Calculated properties

formula	space group	system	theory	remark	result
ZrPdSn	Pnma, #62	(010)-oriented surface, 9.0 Å film	HSE12s	-	electronic DOS in a window of about ±0.2 eV centered on the Fermi energy 0.622 states/eV per atom
FeCo2Pt	I-4m2, #119	(100)-oriented surface, 7.2 Å film	HSE06	-	theoretical band-gap energy 0.00 eV
In2CrO6	I-42m, #121	-	TASK	-	median optical transition energy E_med 5.783 eV
SnBiTe3	P-31m, #162	-	rev-vdW-DF2	-	formation energy -0.15 eV atom⁻¹
Co2AsO4Cl	P21/m	Si substituting for As, 1 in 4	r2SCAN	-	net magnetic moment of the simulation cell (spin only) 25 μB; maximum local spin moment 2.722 μB
Zn4Ag3	I4/mmm, #139	-	r2SCAN	-	cell length a 3.134 Å; cell parameter along the c axis 21.84 Å; density ρ 9.061 g/cm^3; mean nearest-neighbour (NN) spacing 2.698 Å; average distance from Zn to its 14 nearest neighbors 2.886 Å
NbPt2	Immm	Cd substituting for Nb, 1 in 9	r2SCAN+rVV10	doubtful: it includes the strain energy of another functional's geometry	energy of substitution 2.35 eV
In3GaTe2Se2	Cm, #8	-	HSE06+D3	-	volume 31.8 Å3/atom
CsKLi2Cd2O4	Cm	-	r2SCAN	-	Debye temperature from elastic constants 231.6 K
Fe2PdAl2B2	Cmmm, #65	neutral iron antisite on the aluminum site (Fe_Al), 35-atom cell	PBEsol	-	electronic DOS in a window of about ±0.4 eV centered on the Fermi energy 0.516 states/eV per atom; DOS spin polarization near EF -13.85 %; net magnetic moment of the simulation cell (spin only) 13.11 μB; maximum local spin moment 2.530 μB
RbKAuP	Amm2, #38	-	LDA	-	theoretical largest spacing between adjacent energy levels near the Fermi level 0.762 eV; theoretical electronic gap between occupied and empty levels 0.762 eV
VSn3S6Se2	P2/m	In substituting for Sn (site 2 of 3), 1 in 6	r2SCAN	doubtful: it includes the strain energy of another functional's geometry	energy of substitution 0.18 eV
BaCuCoF6	C2, #5	(100)-oriented surface, 8.4 Å film	HSE06	doubtful	ionisation energy 7.20 eV
Ti5Al2C3	R-3m, #166	nitrogen on the carbon site (N_C) (site 2 of 2), 11.1% N	r2SCAN	-	electronic DOS in a window of about ±0.4 eV centered on the Fermi energy 0.329 states/eV per atom
Hf5RhSb2	I4/mcm, #140	(101)-oriented surface, 4.9 Å film	PBEsol	-	work function 4.15 eV
TiNbO4	Pmma	(100) surface, 5.8 Å film	r2SCAN	doubtful: the gap is so narrow that the bands may be crossed or inverted	theoretical band-gap energy 0.10 eV